Calculated properties

monoclinic HfO2 [P21/c], Cu interstitial defect paired with Lu at the Hf position, minimum-energy configuration at every charge state; DD-r2SCAN (remark: not checked against measurements); lowest of the three principal elastic dipole components, charge +2, Fermi level pinned to the VBM (positive = lattice dilation) 8.6 eV; intermediate principal value of the force dipole tensor (elastic dipole, positive for dilation of the crystal) in the +2 charge state, EF at the valence band top 14.5 eV; most positive principal value of the elastic dipole tensor for charge state +2, Fermi level pinned at the VBM (positive for an expansive defect) 21.4 eV
monoclinic ZrO2 [P21/c], Al on Zr's site next to Ta on Zr's site, in its lowest form at each charge; DD-r2SCAN (remark: the supercell may bias an open shell's anisotropy; not checked against measurements); lowest of the three principal elastic dipole components, charge -1, Fermi level pinned to the VBM (positive = lattice dilation) -23.6 eV; intermediate principal value of the force dipole tensor (elastic dipole, positive for dilation of the crystal) in the -1 charge state, EF at the valence band top -5.2 eV; most positive principal value of the elastic dipole tensor for charge state -1, Fermi level pinned at the VBM (positive for an expansive defect) -3.7 eV
zinc-blende GaAs [F-43m], Cu on Ga's site next to S on As's site, in its lowest form at each charge; r2SCAN; lowest eigenvalue of the elastic dipole tensor in charge state 0 (positive for lattice expansion) -8.4 eV; intermediate principal elastic dipole component, charge 0 (sign convention: positive = expansive) -2.7 eV; largest principal value of the elastic dipole tensor in charge state 0 (positive for lattice expansion) -2.5 eV
alpha-Al2O3 [R-3c], Ga at the Al position paired with F at the O position, minimum-energy configuration at every charge state; DD-r2SCAN (remark: not checked against measurements); lowest of the three principal elastic dipole components, charge -1, Fermi level pinned to the VBM (positive = lattice dilation) 13.1 eV; intermediate principal value of the force dipole tensor (elastic dipole, positive for dilation of the crystal) in the -1 charge state, EF at the valence band top 27.7 eV; most positive principal value of the elastic dipole tensor for charge state -1, Fermi level pinned at the VBM (positive for an expansive defect) 31.5 eV
4H-SiC, native C interstitial paired with P at the Si position, minimum-energy configuration at every charge state; HSE06 (remark: not checked against measurements); lowest of the three principal elastic dipole components, charge -1, Fermi level pinned to the VBM (positive = lattice dilation) 1.4 eV; intermediate principal value of the force dipole tensor (elastic dipole, positive for dilation of the crystal) in the -1 charge state, EF at the valence band top 6.2 eV; most positive principal value of the elastic dipole tensor for charge state -1, Fermi level pinned at the VBM (positive for an expansive defect) 36.3 eV
hexagonal GaN, native N interstitial paired with Sn at the Ga position, minimum-energy configuration at every charge state; r2SCAN (remark: not checked against measurements); lowest eigenvalue of the elastic dipole tensor in charge state 0 (positive for lattice expansion) 13.5 eV; intermediate principal elastic dipole component, charge 0 (sign convention: positive = expansive) 22.8 eV; largest principal value of the elastic dipole tensor in charge state 0 (positive for lattice expansion) 23.9 eV
diamond cubic Si [Fd-3m], substitutional Te paired with substitutional C, minimum-energy configuration at every charge state; DD-r2SCAN; lowest of the three principal elastic dipole components, charge +1, Fermi level pinned to the VBM (positive = lattice dilation) -8.7 eV; intermediate principal value of the force dipole tensor (elastic dipole, positive for dilation of the crystal) in the +1 charge state, EF at the valence band top -8.7 eV; most positive principal value of the elastic dipole tensor for charge state +1, Fermi level pinned at the VBM (positive for an expansive defect) 7.5 eV